DFT results

Compound  Case  Functional  Remark  ⁶⁷Zn Fermi contact parameter a [MHz]  ⁶⁷Zn dipolar hyperfine coupling T (A∥ = a_iso + 2T) [MHz]
zinc(II) oxide (ZnO)  Cr incorporated on the Zn sublattice, charge +1, spin 3/2, about Cs symmetry, nucleus: Zn with 4 O at 1.95 to 2.05 Å, 3.21 Å from the atom with the most spin  PBEsol on HSE06 geometries  the isotropic part lacks core polarization  3.12  0.18